Formula, Case, Theory, Remark, "Core-level V 2p binding-energy shift relative to vanadium (V, not a vacancy) on Si's site at charge +1 [eV]"
4H-SiC, "defect pair of a vanadium substitutional on silicon and the carbon self-interstitial, 4H polytype, charge -1, on the Si site with 4 C at 1.88 to 1.89 Å and the C site with 4 Si at 1.89 Å, atom: V with 5 C at 1.63 to 2.47 Å, part of the defect", HSE06 ΔSCF on r²SCAN geometries, "such values missed their lab check, which had only other elements", -3.86